DFT results

Compound	Space group	Case	Method	Li magnetic moment at the saddle point [μB]	Relaxation volume ΔV_rel at the transition state [Å^3]	Nearest lithium-aluminum distance at the transition state [angstrom]
cubic Al (aluminum)	Fm3̄m, cubic	vacancy-assisted lithium migration, substitutional on the Al site, paired with V_Al	r2SCAN	0	0.6	2.77